Zn2SnO4 [P4122], interstitial Pd / DD-RSH-CAM (remark: a lower state may be missing; less sure for a partly filled d or f shell; the host's gap may be too wide; this method missed its lab check) / (4+/3+) charge transition level above the VBM 1.41 eV / (4+/3+) charge transition level below the CBM 3.37 eV / (3+/2+) charge transition level above the VBM 1.88 eV / (3+/2+) charge transition level below the CBM 2.90 eV / (2+/+) charge transition level above the VBM 3.30 eV / (2+/+) charge transition level below the CBM 1.48 eV
ordered Mg0.5Zn0.5Se [P-4m2, No. 115], tungsten replacing magnesium, an ordered alloy / DD-RSH-CAM (remark: spin-orbit coupling matters here, and is left out; less sure for a partly filled d or f shell) / (2+/+) charge transition level above the VBM 1.73 eV / (2+/+) charge transition level below the CBM 2.02 eV / (+/0) charge transition level above the VBM 2.50 eV / donor ionization energy (+/0) 1.25 eV / acceptor ionization energy (0/-) 3.48 eV / (0/-) charge transition level below the CBM 0.28 eV
InAlP2 [P-4m2], F on P's site / r2SCAN with HSE06 band edges / (2+/0) charge transition level above the VBM 0.64 eV / (2+/0) charge transition level below the CBM 1.62 eV
rhombohedral Bi2Te3, interstitial potassium / r2SCAN+rVV10 with HSE06 band edges + a hydrogenic model with r2SCAN's band mass (remark: a lower state may be missing; spin-orbit coupling matters here, and is left out; this method missed its lab check) / (+/0) charge transition level above the VBM 0.84 eV / donor ionization energy (+/0) 0.00 eV
monoclinic Ga2O3, titanium–calcium defect pair (Ti(Ga)–Ca(Ga)), in its lowest form at each charge / HSEsol (remark: not checked against measurements) / (+/0) charge transition level above the VBM 0.45 eV / linear pressure coefficient of ε(+1/0) − E_VBM 11 meV/GPa / pressure derivative of the (+1/0) level depth below the conduction-band minimum 33 meV/GPa
4H-SiC, vacancy–phosphorus defect pair (V(C)–P(C)), on the hexagonal site of C and the quasi-cubic site of C, net spin 0 μB at charge +1 and 1 μB at charge 0 / DFT-HSE06 (remark: one charge is never the lowest (negative U)) / (+/0) charge transition level above the VBM 2.29 eV / donor ionization energy (+/0) 0.85 eV
zinc-blende ZnS [F-43m, No. 216], phosphorus replacing sulfur, net spin 0 μB at charge +1 and 1 μB at charge 0 / DD-r2SCAN / (+/0) charge transition level above the VBM 0.61 eV / donor ionization energy (+/0) 3.33 eV
tetragonal GeO2, silver replacing germanium, net spin 2 μB at charge -1 and 1 μB at charge -2 / DD-r2SCAN / (-/2-) charge transition level above the VBM 3.60 eV / (-/2-) charge transition level below the CBM 1.40 eV
CuAu-I ordered In0.5Ga0.5As, iridium replacing gallium, an ordered alloy, in its lowest form at each charge / DD-r2SCAN (remark: the spin is unsure; not checked against measurements) / (+/0) charge transition level above the VBM 0.39 eV / linear pressure coefficient of ε(+1/0) − E_VBM -6 meV/GPa / pressure derivative of the (+1/0) level depth below the conduction-band minimum 106 meV/GPa
diamond cubic Si [Fd-3m, No. 227], antimony–gold defect pair (Sb(Si)–Au(Si)), in its lowest form at each charge / DFT-r2SCAN (remark: the spin is unsure) / (+/0) charge transition level above the VBM 0.16 eV / linear pressure coefficient of ε(+1/0) − E_VBM -4 meV/GPa / pressure derivative of the (+1/0) level depth below the conduction-band minimum -14 meV/GPa
hexagonal La2O3, silicon–nitrogen defect pair (Si(La)–N(O)), in its lowest form at each charge / DFT-HSE06 (remark: its two charges lie on unlike sites or axes; not checked against measurements) / (0/2-) charge transition level above the VBM 4.79 eV / linear pressure coefficient of ε(0/-2) − E_VBM 31 meV/GPa / pressure derivative of the (0/-2) level depth below the conduction-band minimum -26 meV/GPa
ordered Hf0.5Zr0.5O2 [Pc, No. 7], yttrium replacing zirconium, net spin 1 μB at charge 0 and 0 μB at charge -1 / DD-r2SCAN (remark: the same atoms are lower as another defect; the host itself traps this carrier about as well) / acceptor ionization energy (0/-) 0.98 eV / (0/-) charge transition level below the CBM 5.35 eV